Computed values

DFT (r2SCAN) predicts that NiPt₂Rh (P3m1) has a total magnetic moment per atom of 0.72 μB/atom.